DFT results

Within transition-state theory on rev-vdW-DF2//r2SCAN+rVV10 (no better than guessing on published processes), the initial uptake of bis(ethylcyclopentadienyl)ruthenium after the inhibitor 3-hexyne (100 Pa; a full layer wherever it stays) on bare Ru(0001) versus methylated amorphous SiO2 (a model of SiOCH), with 2.8 Si-CH3 and 1.4 OH per nm² (precursor at 10 Pa) (remark: this method missed its lab check on sticking probabilities; first steps on ideal surfaces, not a film's selectivity; one patch of a glass that a learned potential made; the slab may have a lower form; this approach missed its lab check on selectivity; uptake on Ru(0001) is rough; uptake on SiOCH may be too high) is found to have an orders of magnitude by which uptake on Ru(0001) is faster than on SiOCH at 250 °C of 0.7 and an orders of magnitude by which uptake on Ru(0001) is faster than on SiOCH at 350 °C of -0.2.